- NbV4B6 (space group Cmmm), Mo at the vanadium position (Mo(V)) (site 2 of 2), 1 in every 16 substituted: DFT-r2SCAN density of states N(E) averaged over approximately EF ± 0.4 eV 0.353 states/eV per atom
- BaRh2Zn (space group R-3m): DFT-HSE06 (remark: doubtful: it includes the strain energy of another functional's geometry) formation energy per atom -0.41 eV/atom
- DySBr (space group Pmmn), isolated sheet, 1L: r²SCAN+D3(BJ) formation energy per atom -2.35 eV/atom
- LaAg2Al2 (space group I4/mmm): SOGGA density of states N(E) averaged over approximately EF ± 0.2 eV 0.626 states/eV per atom
- HfN (space group P63/mmc), Se at the N position (Se(N)), 1 in every 24 substituted: DFT-PBEsol energy of substitution 4.87 eV
- Zr2Ni2Li (space group P4/mbm): DFT-r2SCAN density ρ 6.122 g/cc, average nearest-neighbor distance 2.678 Å, cell parameter a 7.264 Å, unit-cell edge length c 3.154 Å, average distance between Li and its 14 nearest neighbours 3.058 Å
- AgAuAl2STe3 (space group P1): DFT-PBEsol mean atomic volume 27.1 Å3/atom
- B1 InN: DFT-r2SCAN polycrystalline P-wave velocity 6.269 km/s, shear sound speed (polycrystalline) 3.599 km/s, θD from the mean sound velocity 510.6 K; vs experiment: InN (P63mc): Debye temperature 660 K (298 K)
- SrPtAl2 (space group R-3m): MGGAC density of states N(E) averaged over approximately EF ± 0.2 eV 0.711 states/eV per atom, avg. Fermi velocity vF 4.122 10⁵ m/s
- (010) CsHg2GaSe4 surface (space group I222), film 12.4 angstroms in thickness: SevenNet-0 (machine-learned potential) E_surf 0.06 J/m²
- CuInHf2O6 (space group R3), neutral native Hf interstitial (Hf(i)), 70-atom host supercell, chemical potentials taken from the elemental phases: r²SCAN+rVV10 defect formation energy 0.72 eV
- ordered Sn0.4375Ge0.375Si0.1875 (space group Pm), neutral Ge vacancy (V(Ge)) (site 4 of 6), 32 atoms per supercell: BEEF-vdW computed energy separation between the highest filled and lowest empty states 0.000 eV